First-principles data

According to HSE06, a neutral barium-on-calcium antisite defect (Ba_Ca) (next to 12 Al, 3 Ba and 1 Ca) in ordered Ba0.25Ca0.75Al2 (R3m) (48-atom cell, μ_i = μ_i(pure element)) (remark: doubtful: it includes the strain energy of another functional's geometry) has a ΔE_f of 0.29 eV.
At the PBEsol level, LiC2HO2(010) surface (P-1) (thickness t = 9.4 Å) shows an ionisation energy of 6.28 eV.
At the WC level, Ga5InPAs5 (Cm) shows a calculated bandgap energy of 0.30 eV.
According to PBEsol+U, a slab model of the (101) surface of Ru2EuAs2 (around 8 Å in thickness) has an electronic density of states near the Fermi level (within about 0.2 eV) of 0.836 states/eV per atom, a spin polarisation near the Fermi level of 2.84 % and a maximum site-projected spin moment of 6.731 μ_B.